formula; case; theory; remark; shortest central atom–ligand distance d(Mn–C) [Å]; longest Mn(center)–C(ligand) distance [Å]; Mn–S distance [Å]; ∠C–Mn–Cp [°]; angle subtended at Mn by C and S [°]; Cp(centroid)–Mn–S angle [°]
gaseous MnCp(CO)(SMe2)⁺; sextet, cation of: carbonyl(cyclopentadienyl)(dimethyl sulfide)manganese; ωB97X-D3(BJ); a ground state's spin is unsure; 2.312; 2.408; 2.460; 122; 99; 139